Calculations on Cs2CdS2 (Ibam) with LC-ωPBE+SOC yield a V/N of 34.5 Å³/atom.

Calculations on SiO2 (I41/amd) (on the lattice of GeO2) with rigid-ion Morse (force field) yield a lowest optical phonon frequency at Γ (imaginary shown as negative) of 119.2 cm⁻¹.

Calculations on LiNaRb2S2 (P-4m2) with DD-PBE0 yield a theoretical Eg of 4.57 eV.

With GFN1-xTB (tight binding), we obtain for As3Ga5PSb (Imm2) a GH of 27.66 GPa, an E_VRH of 71.70 GPa, a VRH Poisson's ratio of 0.296, an empirical-model Hv of 4.176 GPa, a vL (polycrystal) of 4.418 km s⁻¹ and a transverse wave speed cT in a polycrystalline solid of 2.378 km s⁻¹.

With SevenNet-l3i5 (machine-learned potential), we obtain for Cu2Ta3 (I4/mmm) a heat of formation of 0.05 eV per atom.

Calculations on IrRu (I41/amd) with LAK yield a theoretical Eg of 0.00 eV.

Calculations on Al3As4Ga (P-43m) with DFT-HSE06 yield a theoretical Eg of 1.92 eV. Experimentally, Ga0.25Al0.75As (alloy, F-43m) has a band gap of 2.0 eV (300 K, indirect, Schottky barrier photoresponse).

With PBEsol+D3(BJ), we obtain for La4N2S3 (C2/c) (ε = +3% along [010], all other strain components zero) a theoretical Eg of 1.71 eV.